[r2SCAN] BeHg4Se5 (I-4, #82), ε_biax = +0.8% in the (100) plane: energy relative to the unstrained structure = 0.615 meV/atom, mean in-plane stress σ∥ (positive = tensile) = 0.478 GPa
[PET-OMat-S (machine-learned potential)] Ni3C2 (P4/mbm, #127), at a pressure of 6 GPa: volume per atom = 8.8 Å3/atom
[EAM (force field)] FeCo3Ni3 (P63/m): elastic modulus C44 = 53.57 GPa, polycrystalline Poisson's ratio ν (Hill average) = 0.329, polycrystalline P-wave velocity = 5.353 km s⁻¹, polycrystalline transverse sound velocity = 2.701 km s⁻¹, ΘD (elastic) = 404.1 K
[r²SCAN+D3(BJ)] C4H10N2S4 (P21/c), +4.5% shear strain between [010] and [001]: average nearest-neighbour interatomic distance = 1.218 angstrom, minimum first-shell distance around C = 1.086 angstrom, largest C–ligand distance in the first coordination shell = 1.460 angstrom